First-principles data

| Compound | Symmetry | Theory | Remark | Formation energy from the elements [eV atom⁻¹] |
|---|---|---|---|---|
| rhombohedral Bi$_{3}$AlO$_{6}$ | R3 | LDA | doubtful: it includes the strain energy of another functional's geometry | -1.86 |
| trigonal ordered PtS$_{0.75}$Se$_{0.75}$Te$_{0.5}$ | P3m1, #156 | optB88-vdW | doubtful: it includes the strain energy of another functional's geometry | 0.06 |
| monoclinic Zr$_3$Hf$_3$CN$_5$ | Cm, #8 | PBE | - | -1.57 |
| tetragonal ordered Sr$_{0.5}$Ca$_{0.5}$HfO$_3$ | P4/mmm, #123 | PBEsol | doubtful: it includes the strain energy of another functional's geometry | -3.47 |